DFT results

r²SCAN+rVV10 predicts that Sn2LaBaSe (space group P4/nmm) (no spin) has a volume per atom of 32.2 Å³ per atom.